Simulation summary

crystal & space group & theory & density of states within about 0.2 eV of the Fermi energy [states/eV per atom] \\
\hline
Al2NP & P-4m2 & RPBE & 0.070 \\